Computed values

## Pca2_1 Hf0.5Zr0.5O2 (110) slab in vacuum (8 cation layers), c-axis polarization, alternating hafnium and zirconium planes, H2O uptake of 2 per 37 Å² per side
r2SCAN+rVV10 results
remark: not checked against measurements; sensitive to the arrangement of H; the k-mesh can miss a band edge
E_vac − E_CBM(bulk) at the surface with the higher vacuum level: 2.22 eV
electron affinity from the bulk CBM at the surface with the lower vacuum level: 2.10 eV